Simulation summary

zinc blende boron monoarsenide, substitutional La impurity at the B site, neutral, La relaxed off the site by DFT (r2SCAN) (remark: rough, as an atom is too loosely held to be harmonic; its structure depends on the supercell's size) → on-site spring constant k_min of lanthanum in the most compliant direction 10.2 eV/Å², on-site force constant of La along the intermediate principal axis 23.2 eV/Å², on-site force constant of La along the stiffest direction 23.3 eV/Å²
B4 zinc monoxide, substitutional La impurity at the Zn site, charge +1 by DFT (r2SCAN) → on-site spring constant k_min of lanthanum in the most compliant direction 13.6 eV/Å², on-site force constant of La along the intermediate principal axis 15.9 eV/Å², on-site force constant of La along the stiffest direction 15.9 eV/Å²